Computed values

PBE run on BaSrPb2O6 [No. 65] finished: formation energy per atom = -1.7 eV atom⁻¹